aluminum rhodium fluoride AlRhF₆ in R3̄, (011̄2) surface; r2SCAN meta-GGA; adsorbate bond length d(CO) 1.117 angstrom